Simulation summary

TaNbTiCN<sub>2</sub> (P1, triclinic), (2+2) SL; r²SCAN; mean distance from Nb to its 3 nearest neighbours: 2.116 Å